compound & symmetry & system & method & result \\
\hline
C3Hf2V & C2/m, #12 & -1% strain applied along the [010] axis & PBE & maximum first-shell bond length around vanadium 2.235 angstrom; average lateral strain 0.209 % \\
WVO4 & Cmmm & - & PBE & maximum first-shell bond length around vanadium 1.994 angstrom \\
Ti3VSi3Ge & Pm & +1% biaxial strain in the (010) plane & PBEsol & maximum first-shell bond length around vanadium 3.139 angstrom; (010) out-of-plane strain -0.986 % \\
NbO10Ta2V & Pm, #6 & ε_biax = -2.4% in the (001) plane & r2SCAN & maximum first-shell bond length around vanadium 2.071 angstrom; (001) out-of-plane strain 2.096 % \\
Nb2O8TiV & Cm, #8 & ε_biax = -2.4% in the (001) plane & PBEsol & maximum first-shell bond length around vanadium 2.238 angstrom; (001) out-of-plane strain 1.945 % \\
CN2V2W & Amm2, #38 & ε_biax = +1.5% in the (001) plane & PBEsol & maximum first-shell bond length around vanadium 2.128 angstrom; (001) out-of-plane strain -0.756 % \\
MnVP2 & Pmn21 & -1% uniaxial strain along [100] & PBEsol & maximum first-shell bond length around vanadium 2.382 angstrom; average lateral strain 0.239 % \\
N5Ti3V2 & Immm, #71 & - & r2SCAN & maximum first-shell bond length around vanadium 2.102 angstrom \\
TiVN2 & Pmm2 & +1% biaxial strain in the (010) plane & r2SCAN & maximum first-shell bond length around vanadium 2.108 angstrom; (010) out-of-plane strain -0.535 % \\
O4RuV & Cmmm, #65 & ε_biax = +2% in the (001) plane & PBE & maximum first-shell bond length around vanadium 1.941 angstrom; (001) out-of-plane strain -1.702 % \\
β-zinc pyrovanadate & C2/m, #12 & under 3 GPa & PBE & maximum first-shell bond length around vanadium 1.760 angstrom; volumetric strain -5.888 % \\
V3Co4NiSi4 & Pm & -0.8% biaxial strain in the (001) plane & PBE & maximum first-shell bond length around vanadium 3.110 angstrom; (001) out-of-plane strain 0.733 % \\